* Ba4Zr3TiO12 (P4/mmm): HSE06 with spin-orbit coupling where it matters, over all directions conduction-band effective mass 0.75 mₑ